When a surface O atom (bonded to Si, and to Ta of the adsorbate; 0.3 Å below the adsorbate-free surface's top heavy atom) beside the adsorbed product of the step O-TaCl4* + AlMe3 → O-TaMeCl3* + AlMe2Cl (earlier: TaCl5 binds at O-H and loses Cl as HCl) on α-cristobalite SiO₂ (101) with silanol number α_OH = 4.9 nm⁻² (single silanols) (at a coverage of 0.61/nm²) is calculated with HSE06 ΔSCF on r²SCAN+rVV10 geometries (remark: its lab check passed, but had no case like this; the product may have lower forms), the O 1s binding energy (referenced to the vacuum level of the adsorbate-free surface, calibrated to one measured line) is 537.75 eV and the O 1s CLS relative to the substrate component is -0.20 eV.

We ran HSE06 ΔSCF on r²SCAN+rVV10 geometries on a surface O atom (bonded to 3 Al, and to Zr of the adsorbate; 1.8 Å below the adsorbate-free surface's top heavy atom) beside intact adsorbed ZrCl4 on amorphous Al₂O₃ bearing 7.2 OH groups per square nanometer (at a coverage of 0.90/nm²) (remark: its lab check passed, but had no case like this; one small patch, and a learned potential made the glass; the surface is metastable, as it has a lower form; a bond of the surface opens) and found that its O 1s binding energy (referenced to the vacuum level of the adsorbate-free surface, calibrated to one measured line) is 535.92 eV and its O 1s CLS relative to the substrate component is -0.07 eV.

When a surface O atom (bonded to H and Hf, and to Ta of the adsorbate; 0.1 Å above the adsorbate-free surface's top heavy atom) beside intact adsorbed Ta(NMe2)5 on OH-terminated m-HfO₂(1̄11) (terminal OH: 2.3 nm⁻², bridging OH: 2.3 nm⁻²) (at a coverage of 0.76/nm²) is calculated with PBEsol ΔSCF on r²SCAN+rVV10 geometries (remark: its lab check passed, but had no case like this; at best metastable, as a reacted form is lower), the O 1s binding energy (referenced to the vacuum level of the adsorbate-free surface, calibrated to one measured line) is 535.92 eV and the O 1s CLS relative to the substrate component is 0.57 eV.